DFT results

formula  symmetry  case  method  remark  result
tetragonal YAuZn2Ga  I-4m2  -  DFT (r2SCAN)  -  energy of formation -0.50 eV/atom
rhombohedral Sr2LaTaSe6  R-3  -  PET-OMat-S (machine-learned potential)  without LO-TO splitting  top optical phonon 232 cm-1
trigonal KGeO6I  P312  -  DFT (r2SCAN)  without LO-TO splitting  top optical phonon 716 cm-1
monoclinic CsK2TlCl4  P2/m  biaxially strained by +0.8% in the (001) plane  DFT (r2SCAN)  -  lowest optical phonon at the zone centre (negative if imaginary) 30.95 cm⁻¹; mean electronic relative permittivity 2.625; long-wavelength refractive index (mean over directions) 1.620
orthorhombic CaLaCoNi  Amm2  -  hybrid DFT (HSE06)  -  density of states within about 0.2 eV of the Fermi level 0.461 states/eV per atom; mean Fermi velocity 3.594 10⁵ m/s
orthorhombic TiMnIrNi  Pmmm  -  DFT (r2SCAN)  not the ground state  lowest optical phonon at the zone centre (negative if imaginary) 146.5 cm⁻¹
trigonal SrMgZn2Ge2  P-3m1  biaxially strained by -2.4% in the (0001) plane  hybrid DFT (HSE06)  -  calculated band gap 0.00 eV
tetragonal TiNbRu6  P4/mmm  -  DFT (LDA)  -  density of states within about 0.2 eV of the Fermi level 1.205 states/eV per atom
cubic Pb2AlNbO6  Fm-3m  -  MACE-MPA-0 (machine-learned potential)  -  volume 12.6 Å³/atom
Zr3GaC  Pm-3m  -  DFT-PBEsol  -  density of states within about 0.2 eV of the Fermi level 0.463 states/eV per atom; shear modulus (Hill average) 82.39 GPa; Young's modulus (Hill average) 208.1 GPa; elastic constant C11 302.8 GPa; elastic constant C12 67.79 GPa; elastic constant C44 64.75 GPa
tetragonal Ni2CuAl  I4/mmm  biaxially strained by +0.5% in the (001) plane  DFT (r2SCAN)  -  calculated band gap 0.00 eV
trigonal Sn2HgZn3Te6  P3m1  -  hybrid DFT (HSE06)  -  calculated band gap 0.55 eV
tetragonal Sc2MoSi5  I4mm  -  r²SCAN+rVV10  -  energy of formation -0.25 eV/atom
rhombohedral Sc3GaAlN5  R3m  -  HSEsol  -  calculated band gap 3.42 eV
orthorhombic Cs4AuBr3  Cmmm  -  GAM  without LO-TO splitting  top optical phonon 76 cm-1
tetragonal LuScTi4Co6  I4/mmm  -  vdW-DF  -  net moment 0.26 μB/atom